Crystal & Symmetry & System & Theory & Remark & Result \\
\hline
VTa5 & P-3m1, no. 164 & - & DFT-PBEsol & - & lowest optical phonon at the zone centre (negative if imaginary) 88.58 cm⁻¹ \\
GeS2 & P3121 & -0.75% biaxial strain in the (0001) plane & optB88-vdW & - & lowest optical phonon at the zone centre (negative if imaginary) 61.06 cm⁻¹ \\
AlZn2Sc3Mg3 & P-62m, no. 189 & - & DFT-PBEsol & - & lowest optical phonon at the zone centre (negative if imaginary) 99.05 cm⁻¹ \\
CaCuO2 & P4/mmm & - & PET-OMAD-S (machine-learned potential) & - & lowest optical phonon at the zone centre (negative if imaginary) 131.6 cm⁻¹ \\
Al2InCNO & R-3m, no. 166 & - & DFT-r2SCAN & - & lowest optical phonon at the zone centre (negative if imaginary) 70.26 cm⁻¹ \\
Li2GeSe3 & Imm2 & - & PBEsol+D3 & - & lowest optical phonon at the zone centre (negative if imaginary) 33.92 cm⁻¹ \\
BaMgBiF & P4/nmm & +1% biaxial strain in the (001) plane & DFT-r2SCAN & - & lowest optical phonon at the zone centre (negative if imaginary) 56.15 cm⁻¹; mean electronic relative permittivity 7.202; long-wavelength refractive index (mean over directions) 2.684 \\
ZnMgAsI & R-3m, no. 166 & - & HSE06+D3 & - & lowest optical phonon at the zone centre (negative if imaginary) 29.75 cm⁻¹ \\
Al5Ga2Ag & Fmmm, no. 69 & - & PET-MAD-S 1.6 (machine-learned potential) & - & lowest optical phonon at the zone centre (negative if imaginary) 65.44 cm⁻¹ \\
Ti2Sr2Ba2Te7Se & P1, no. 1 & - & DFT-r2SCAN & - & lowest optical phonon at the zone centre (negative if imaginary) 28.27 cm⁻¹ \\
TiAgNaRb2Te4 & C222, no. 21 & - & MACE-MPA-0+D3(BJ) (machine-learned potential) & - & lowest optical phonon at the zone centre (negative if imaginary) 17.19 cm⁻¹ \\
TiCuAl5 & P4/mmm & - & EAM (force field) & doubtful: it relaxed to a cell whose proportions differ from the given one's by over 8% & lowest optical phonon at the zone centre (negative if imaginary) 93.18 cm⁻¹ \\